Computed values

Compound	Symmetry	Functional	NN Hg–Cd separation [Å]	NN Sr–Hg separation [Å]
SrHgCd	P-6m2	r2SCAN	2.89	3.52